{"compound": "monoclinic zirconium dioxide", "system": "Ta_{Zr}–Cl_{O} complex, charge 0, spin 1, on the O site with 3 Zr at a mean 2.09 Å, about C1 symmetry, nucleus: Zr with 6 O at 2.03 to 2.26 Å and 1 Cl at 2.61 Å, 3.63 Å from the atom with the most spin", "method": "r2SCAN on HSE06 geometries", "remark": "hardly checked against measurements for such a metal; the isotropic part lacks core polarization; in a test radical the isotropic part was over 25% off the all-electron value", "axial ⁹¹Zr hyperfine coupling b (A∥ = a + 2b) [MHz]": -0.45}
{"compound": "m-HfO2(-111) fluorinated to 18.3 F atoms/nm²", "system": "one impact of a neutral 25 eV Kr atom, incident along the normal, aimed at a point 0.1 Å from the highest Hf atom, on a line that passes 0.54 Å from F 1.8 Å above the top and 0.10 Å from Hf at the top, slab at 0 K, depths below the host's highest atom, negative above it", "method": "r2SCAN molecular dynamics", "remark": "one trajectory, not a mean", "kinetic energy of the projectile (at 1.3 fs) [eV]": 25.01, "kinetic energy of the projectile (at 9.8 fs) [eV]": 24.87, "kinetic energy of the projectile (at 18.4 fs) [eV]": 23.31, "kinetic energy of the projectile (at 29.1 fs) [eV]": 14.73, "kinetic energy of the projectile (at 41.1 fs) [eV]": 9.36, "kinetic energy of the projectile (at 56.6 fs) [eV]": 4.80}